With r2SCAN meta-GGA, we obtain for K2Li2PbO4 (space group C2/m, no. 12) a nearest neighbours (Li–O) of 1.93 Å, a nearest neighbours (Pb–O) of 2.18 Å and a nearest neighbours (K–O) of 2.83 Å.

With r2SCAN+rVV10, we obtain for Hg2Ga2IBr (space group Pmc2_1, no. 26) a nearest neighbours (Hg–Ga) of 2.79 Å, a nearest neighbours (Ga–Br) of 2.88 Å and a nearest neighbours (Ga–I) of 3.09 Å.